Simulation summary

r2SCAN gives Zn2Ba2O2SeTe (space group P3m1) a cell volume per atom of 24.5 Å³/atom.
PBEsol gives CrPb2O4 (space group I4/mmm) (using the Ba2CrO4 cell parameters) a mean nearest-neighbour (NN) spacing of 2.147 Å and an average Pb-site bond length (9 nearest neighbors) of 2.732 Å.
PBEsol gives NiPt2Sc (space group P4/mmm) an electronic DOS in a window of about ±0.2 eV centered on the Fermi energy of 0.747 states/eV per atom, an average v_F of 3.075 10⁵ m/s, a spin polarization near the Fermi level of -28.94 %, a modulus of rigidity (Hill average) of 99.26 GPa, an E_Hill of 256.6 GPa and a C11 of 303.5 GPa.
MACE-MPA-0+D3(BJ) (machine-learned potential) gives NbGaO4 (space group I-4m2) a bulk modulus B_0 of 171 GPa.
r2SCAN gives SrK2I4 (space group C2/m) (remark: doubtful) a harmonic average of the effective mass of holes over crystal directions of 1.936 m0.
MS-PBEl predicts that SrBaTe2O8 (space group R-3) has a calculated energy gap of 2.98 eV.
AM05 predicts that inverse perovskite SnSr3O (ε_[001] = -1.6%, uniaxial) has a cell volume per atom of 26.6 Å³/atom.
HSE06 predicts that MgCdSSe (space group R3m) has a formation energy per atom of -1.11 eV/atom.
PBEsol predicts that Mg6SSe5 (space group C2/m) (remark: doubtful) has a conduction-band effective mass of 0.29 m0.
PBEsol predicts that CuNa5O4 (space group C2/m) has a conduction-band effective mass of 1.47 m0.
PBEsol+D3(BJ) gives InCu2 (space group C2/c) an electronic DOS in a window of about ±0.2 eV centered on the Fermi energy of 0.284 states/eV per atom.
r2SCAN predicts that CuRu2Ta (space group Fm-3m) has a formation energy per atom of -0.13 eV/atom.
r2SCAN predicts that BiHgCsF6 (space group P3) has a formation energy per atom of -2.35 eV/atom.
PET-OMat-S (machine-learned potential) predicts that In2AlAsSb2 (space group P3m1) (-1% biaxial strain in the (0001) plane) has a cell volume per atom of 31.6 Å³/atom.
r2SCAN+rVV10+SOC predicts that TaLi7O6 (space group R3) ((0001) biaxial strain, ε = +2.4%) has an energy difference ΔE with respect to the unstrained lattice of 5.915 meV/atom and an average in-plane stress (σ_xx + σ_yy)/2 (tensile > 0) of 4.186 GPa.
rVV10 predicts that ZnAt2 (space group P4_2/nmc) (remark: doubtful) has a harmonic average of the effective mass of holes over crystal directions of 0.324 m0.